Calculated properties

Within PET-OMat-S (machine-learned potential), an α-quartz SiO2(0001) slab (t_film = 9.1 Å) is found to have a specific surface energy of 2.24 J/m2. In the lab, SiO2 (quartz, P3121) shows a mean surface energy of 0.78 J/m² (powder).

A neutral Ge vacancy in GeSi3 in R3m (under +1.5% of biaxial strain in the (0001) plane ({111} on the underlying cubic axes), 28-atom cell) was studied in DFT (PBEsol), where its max. atomic spin moment m_s equals 0.000 μB.

Within rSCAN, InGa3O6 in R3 is found to have a theoretical energy band gap of 3.06 eV. When (In0.25Ga0.75)2O3 (alloy) is measured, the band gap is 4.55 eV (film).

The (110) surface of Na4H3F in P4/mmm (12.0 Å film) was studied in DFT (PBE), where its theoretical lowest direct band-gap energy E_dir equals 3.536 eV.

Within DFT (r2SCAN), the point defect Ti_i× in omega-phase Ti (supercell size: 36 atoms) is found to have an electronic density of states near the Fermi level (within about 0.4 eV) of 1.007 states/eV per atom.

Within DFT (PBEsol), a SnHfO4(110) slab in I4_1md (t_film = 4.8 Å) is found to have a valence band maximum below the vacuum level of 7.80 eV.

Within PET-OMat-S (machine-learned potential), RhCo in P-6m2 is found to have a volume per atom of 12.7 Å³/atom.

Within DFT (r2SCAN), AlYO3 in R32 is found to have a theoretical energy band gap of 4.81 eV.

The point defect Hg_In in InScAl2N4 in R3m (1 out of 4) was studied in DFT (PBEsol), where its unit-cell edge length a equals 3.062 angstrom, its unit cell dimension c equals 30.16 angstrom, its average bond length at the dopant site (6 nearest neighbors) equals 2.364 angstrom and its lattice volume change on a per-atom basis equals 0.900 %.

Within HSE06@PBE, a monoclinic Ga2O3(100) slab (t_film = 11.9 Å) is found to have a valence band maximum below the vacuum level of 8.37 eV.

The (100) surface of FeB-type TiSi in Pnma (16.3 Å film) was studied in DFT (LDA) (remark: doubtful: it includes the strain energy of another functional's geometry), where its specific surface energy equals 2.63 J/m2.

AgPTe3 in C2/m was studied in PET-OMat-S (machine-learned potential), where its volume per atom equals 29.7 Å³/atom.

Within rev-vdW-DF2, ZB GaAs is found to have a compression modulus of 59 GPa. Experimentally, GaAs (F-43m) has a bulk modulus of 75.5 GPa.

an AlSc3N4(11-20) slab in R-3m (t_film = 6.2 Å) was studied in rev-vdW-DF2, where its valence band maximum below the vacuum level equals 3.94 eV.

Within DFT (r2SCAN), a CuCoHf2Ge2(11-20) slab in R3m (t_film = 4.1 Å) is found to have a valence band maximum below the vacuum level of 4.05 eV.

Within rigid-ion Morse (force field), a ZnMgO2(100) slab in Pmn2_1 (t_film = 4.9 Å) is found to have a specific surface energy of 1.28 J/m2.

Ru7CoGe4Si4 in P1 (small pair separation) was studied in DFT (r2SCAN) (remark: doubtful: it includes the strain energy of another functional's geometry), where its pair interaction energy E_int (negative values indicate attraction) equals -0.048 eV.

A freestanding sheet of SnHfSe2Te2 in P2/m (2-layer-thick film) was studied in RPBE, where its theoretical energy band gap equals 0.00 eV.

Within DFT (PBE), the point defect V_S× in a sheet of WSSe (supercell size: 36 atoms) (remark: doubtful) is found to have a CBM depth below vacuum of 3.68 eV.

Pd3Rh2Fe5 in P4/mmm was studied in DFT (PBEsol), where its electronic density of states near the Fermi level (within about 0.4 eV) equals 1.051 states/eV per atom, its spin polarization near E_F equals -30.15 % and its max. atomic spin moment m_s equals 2.992 μB.

Within SCAN, chalcopyrite CdGeAs2 in I-42d (remark: doubtful: it includes the strain energy of another functional's geometry) is found to have an E_f of -0.12 eV per atom. In experiments on it, the formation enthalpy is -64.8 kJ/mol.

In substituting for Al (site 1 of 3) in GaAlN2 in Cm (1 in 9) was studied in DFT (PBEsol), where its energy of substitution equals 3.39 eV.

a SnNi3(0001) slab in P6_3/mmc (t_film = 6.3 Å) was studied in DFT (PBEsol), where its workfunction equals 4.81 eV.

The point defect V_Tl× in Tl2SiF6 in Fm-3m (supercell size: 36 atoms) was studied in DFT (PBEsol), where its average outward movement of the atoms coordinating the defect site equals 0.262 angstrom and its maximum host-atom displacement equals 0.310 angstrom.